Calculated properties

N on O's site in amorphous Ga-Zn oxide (Ga:Zn = 1:2) (mean over sites, Fermi level at the conduction band minimum, against ½N2 and ½O2) was studied in HISS (remark: a learned potential made the glass; not checked against measurements, and a related check on crystals missed), where its formation energy (charge +1) equals 6.60 eV and its formation energy (charge -1) equals 3.30 eV. Oxygen-site nitrogen (N(O)) in HfO2 (hafnium oxide) (Pca21) (on the 4a site with 3 Hf + 1 O neighbours at a mean 2.21 Å, with the pure elements as reservoirs) was studied in hybrid DFT (HSE06) (remark: not checked against measurements), where its formation energy with Fermi level at valence band top (charge +3) equals 0.29 eV. Aluminum-site platinum (Pt(Al)) in alpha-alumina (charge -3, Pt relaxed off the site, no free-carrier scattering, averaged over directions) was studied in r²SCAN + T-matrix and Boltzmann transport (remark: this method missed its lab check on dopants that give free carriers; the defect's scattering is probably a little low; may not be converged in the phonon mesh), where its threshold defect concentration (lowering the lattice thermal conductivity at 300 K by 10%) equals 6.9e+18 cm⁻³ and its threshold defect concentration (lowering the lattice thermal conductivity at 300 K by 50%) equals 1e+20 cm⁻³. Within LAK on r²SCAN geometries, a Zn atom (bonded to 4 O; 2.85 Å from the defect) at interstitial H (charge +1; as a hydroxyl; nearest metals Zn at 2.3 Å, Zn at 2.4 Å, Zn at 2.5 Å, Ga at 2.8 Å and Zn at 2.8 Å) in amorphous In-Ga-Zn-O (In:Ga:Zn = 1:3:6) (remark: such values missed their lab check; a learned potential made the glass; the sign means little, as η is near 1) is found to have a quadrupole coupling C_Q of ⁶⁷Zn of 24.1 MHz. Within HSE06 on r²SCAN geometries, an O atom (bonded to 1 In, 1 Ga and 2 Zn at 1.92 to 2.17 Å) in amorphous In-Ga-Zn-O (In:Ga:Zn = 2:1:3) (defect-free, quenched sample 6) (remark: such values missed their lab check; a learned potential made the glass) is found to have a quadrupole coupling C_Q of ¹⁷O of -2.51 MHz. Within r²SCAN with HSE06 band edges, cobalt in an interstitial position (Co(i)) in ordered Mg0.5Zn0.5O (Pmc21) (an ordered alloy, with the pure elements as reservoirs) (remark: a lower state may be missing; an unsure finite-size correction; not checked against measurements) is found to have a formation energy with Fermi level in mid gap of 2.03 eV and a most stable charge with Fermi level in mid gap of 2 e. An O atom (bonded to 2 In and 2 Zn; 3.16 Å from the defect) at an O vacancy with one H 3.6 Å away (charge -1; as H on metal; the missing O was bonded to 2 In and 2 Zn; the metals nearest to the vacant site are In at 1.8 Å, In at 2.1 Å, Zn at 2.3 Å, Zn at 2.4 Å and In at 3.5 Å) in amorphous In-Ga-Zn oxide (In:Ga:Zn = 1:1:4) was studied in DFT (r2SCAN) (remark: not checked against measurements; a learned potential made the glass; it may ionize in a larger cell; metals trap two of the electrons, and in HSE06 such forms are almost never as stable as charge +1; without the cell's charged background, about 0.2 eV higher per unit of positive charge; with the core hole its sign may differ), where its initial-state O 1s binding-energy shift (relative to its element's mean in the defect-free film) equals -0.40 eV and its initial-state O 1s binding-energy shift (relative to the same atom without the defect) equals -0.22 eV. One Kr atom in InGaZnO4 in non-crystalline form (at one cell's bottleneck, in a ring of 3 Ga, 2 In, 1 Zn and 6 O atoms, centred 0.95 Å from the nearest atom of the undisturbed glass, closest contact Kr to Zn 2.45 Å) was studied in rev-vdW-DF2 on r²SCAN+rVV10 geometries (remark: not checked against measurements; a learned potential made the glass; bonds of the glass change; one of the path's saddles is unconfirmed, so the barrier may be too low; a lower path may be missing; the energy may include a settling of the glass), where its barrier to diffusion (highest point of the easiest path through the glass, relative to the lowest site) equals 2.69 eV. The open step along [11-2] on the (111) surface of NiSi2 (fluorite structure, unreconstructed, terrace ending in a whole Si-Ni-Si layer, one layer high, from the vicinal (597) surface with terraces 13.3 Å wide, third lowest-energy edge termination in PBEsol at midway chemical potentials, whose least coordinated atom is Ni with 4 neighbours, with 1 fewer Si atom per period than the crystal and its terraces would have) was studied in RPBE on rescaled PBEsol geometries (remark: rough, as it depends on the slab's thickness; such dipoles came out smaller than the few measured ones), where its step dipole moment per period (positive if it lowers the work function) equals 0.061 D. Within DFT (r2SCAN), an In atom (bonded to 6 O; 3.25 Å from the defect) at an O vacancy with one H 2.8 Å away (charge -1; as H on metal; the missing O was bonded to 3 In; the metals nearest to the vacant site are In at 1.6 Å, In at 1.8 Å, In at 2.3 Å, In at 3.2 Å and Ga at 3.6 Å) in amorphous In-Ga-Zn oxide (In:Ga:Zn = 3:1:1) (remark: not checked against measurements; a learned potential made the glass; it may ionize in a larger cell; metals trap two of the electrons, and in HSE06 such forms are almost never as stable as charge +1; without the cell's charged background, about 0.2 eV higher per unit of positive charge; with the core hole its sign may differ) is found to have an initial-state In 1s binding-energy shift (relative to its element's mean in the defect-free film) of -0.17 eV and an initial-state In 1s binding-energy shift (relative to the same atom without the defect) of -0.03 eV. Selenium-site germanium (Ge(Se)) in ordered Mg0.125Zn0.875Se (F-43m) (an ordered alloy, on the 16e site with 4 Zn neighbours at a mean 2.47 Å) was studied in DD-RSH-CAM, where its zero phonon line (hole capture at charge -1) equals 1.80 eV, its relaxation energy (hole capture at charge -1) equals 0.44 eV, its mean phonon energy (hole capture at charge -1) equals 23 meV, its lower bound on the Huang Rhys factor (hole capture at charge -1) equals 18.9, its classical barrier to nonradiative capture (hole capture at charge -1) equals 1.05 eV and its emission peak if radiative (hole capture at charge -1) equals 1.36 eV. Within rev-vdW-DF2, an ordered monolayer of the alkyne C10H18 (R-C≡CH → RCC* + ½ H2, R = octyl) on pristine (111) facet of Al (4.84 molecules per nm², 1 per cell) (remark: this kind of calculation missed its lab check; such tilts were far too large) is found to have a tilt of the tails from the surface normal of 36 degrees.